Computed values

[rev-vdW-DF2] reaction Ru(acac)(CO)* → Ru(acac)* + CO* on Al/Ru-terminated RuAl(110), acac: acetylacetonate: Ru-C bond length in the transition state (breaking bond) = 2.95 Å, abs(ν_imag) at the TS, rigid slab = 56 cm^-1, q_ads(TS), net Bader charge = -1.61 e, ZPVE correction to the forward barrier height = 0.00 eV